Simulation summary

- CuSbS in Pmn21: r2SCAN intraband plasma frequency 4.12 eV, r.m.s. Fermi speed 6.02 ×10⁵ m/s, ρ0 × λ 19.0 ×10⁻¹⁶ Ω m², ħω_p,min 3.12 eV, maximum plasma frequency 4.93 eV, ρλ along the most favorable axis 14.8 ×10⁻¹⁶ Ω m²
- YRh2B2 in Fddd: r2SCAN per-atom electron population of the occupied Y(4d) states 1.8, occupied Y 4d band center relative to the Fermi level -3.13 eV, per-atom electron population of the occupied Rh(4d) states 8.1, occupied Rh 4d band center relative to the Fermi level -3.97 eV, per-atom electron population of the occupied B(2p) states 2.4, occupied B 2p band center relative to the Fermi level -4.16 eV